DFT results

orthorhombic BaLaAgTe$_2$Se [Cmcm, No. 63], temp. 300 K by r2SCAN+rVV10 → median mean free path of heat-carrying phonons 30 nm, median group speed of heat-conducting phonon modes 1.7 km s⁻¹, median relaxation time of heat-carrying phonons 16 ps
Cs3Mg2Cl7 [I4/mmm], at 300 K by r2SCAN+rVV10 → median mean free path of heat-carrying phonons 8.3 nm, median group speed of heat-conducting phonon modes 2.0 km s⁻¹, median relaxation time of heat-carrying phonons 4.4 ps
cubic GaAl$_3$As$_4$ [P$\bar{4}$3m, No. 215], temp. 600 K by r2SCAN → median mean free path of heat-carrying phonons 140 nm, median group speed of heat-conducting phonon modes 2.8 km s⁻¹, median relaxation time of heat-carrying phonons 44 ps
Ca2AgF6 [P-1], at 300 K by r2SCAN → median mean free path of heat-carrying phonons 13 nm, median group speed of heat-conducting phonon modes 2.7 km s⁻¹, median relaxation time of heat-carrying phonons 4.1 ps
monoclinic Zn$_2$CoTeO$_6$ [C2/c, No. 15], temp. 600 K by r2SCAN+U → median mean free path of heat-carrying phonons 49 nm, median group speed of heat-conducting phonon modes 3.0 km s⁻¹, median relaxation time of heat-carrying phonons 13 ps
trigonal MnPdTeO$_6$ [P$\bar{3}$1c, No. 163], temp. 600 K by r2SCAN+U → median mean free path of heat-carrying phonons 19 nm, median group speed of heat-conducting phonon modes 3.0 km s⁻¹, median relaxation time of heat-carrying phonons 6.2 ps
hexagonal Rh$_2$Al$_5$ [P6$_3$/mmc, No. 194], temp. 300 K by r2SCAN → median mean free path of heat-carrying phonons 44 nm, median group speed of heat-conducting phonon modes 3.5 km s⁻¹, median relaxation time of heat-carrying phonons 9.4 ps
orthorhombic CaGaO(BO$_3$) [Ccc2, No. 37], temp. 300 K by r2SCAN → median mean free path of heat-carrying phonons 39 nm, median group speed of heat-conducting phonon modes 2.9 km s⁻¹, median relaxation time of heat-carrying phonons 11 ps
triclinic Ba$_3$Al$_4$O$_9$ [P$\bar{1}$, No. 2], temp. 300 K by r2SCAN → median mean free path of heat-carrying phonons 44 nm, median group speed of heat-conducting phonon modes 2.4 km s⁻¹, median relaxation time of heat-carrying phonons 16 ps
tetragonal CaMnSn [P4/nmm, No. 129], temp. 600 K by r2SCAN → median mean free path of heat-carrying phonons 18 nm, median group speed of heat-conducting phonon modes 2.3 km s⁻¹, median relaxation time of heat-carrying phonons 7.4 ps
monoclinic Ca$_2$Ti$_3$O$_8$ [C2/m, No. 12], temp. 300 K by r2SCAN → median mean free path of heat-carrying phonons 21 nm, median group speed of heat-conducting phonon modes 3.9 km s⁻¹, median relaxation time of heat-carrying phonons 5.3 ps
AuScS2 [R-3m], at 300 K by r2SCAN → median mean free path of heat-carrying phonons 28 nm, median group speed of heat-conducting phonon modes 2.2 km s⁻¹, median relaxation time of heat-carrying phonons 20 ps